{"compound": "Sr2Pd3Pt", "space_group": "R-3m", "method": "r2SCAN+rVV10", "remark": "doubtful: it includes the strain energy of another functional's geometry", "ΔE_mix vs. Fd-3m SrPt2 and Fd-3m SrPd2 [meV/atom]": -8.197}